{"compound": "single Si vacancy at the Si-terminated C11b-WSi2(112) surface", "system": "top atoms shifted to the lowest form found in the cut's own cell", "method": "RPBE + transition-state theory with r²SCAN vibrations", "remark": "the same calculation in r2SCAN missed its lab check on pure metals' adatoms; may depend on the cell's size; this form of the face wouldn't be stable in equilibrium", "base-10 logarithm of the defect diffusion coefficient (cm²/s) across [11-1] at 300 °C": -4.5}